Simulation summary

According to r²SCAN, BaTeO$_{3}$ (P4$_{1}$) has a D$_{calc}$ of 5.52 g/cm3, an energy above the convex hull of competing phases of 42 meV/atom and a cohesive energy of 4.62 eV/atom.
According to r²SCAN, the (02$\bar{2}$1) facet of La$_{6}$BiSe$_{7}$ (R3) has a surface energy per unit area of 0.59 J/m^2.